At the r2SCAN molecular dynamics level, one impact of a neutral 25 eV Ar atom on monoclinic HfO2(-111) after chlorination, with terminal and bridging Cl densities of 2.3 and 6.9 per nm² (incident along the normal, aimed at a point 0.1 Å from the middle of the widest gap between the top atoms, on a line that passes 0.14 Å from O 0.6 Å below the top and 1.89 Å from Hf 0.1 Å below the top, slab at 0 K, depths below the host's highest atom, negative above it) (remark: one trajectory, not a mean) shows a distance of the incident particle from the nearest target atom 1.2 fs into the simulation of 3.69 Å, a distance of the incident particle from the nearest target atom 7.1 fs into the simulation of 3.25 Å, a distance of the incident particle from the nearest target atom 13 fs into the simulation of 2.90 Å, a distance of the incident particle from the nearest target atom 19.1 fs into the simulation of 2.60 Å, a distance of the incident particle from the nearest target atom 25.4 fs into the simulation of 2.36 Å and a distance of the incident particle from the nearest target atom 32.1 fs into the simulation of 2.23 Å.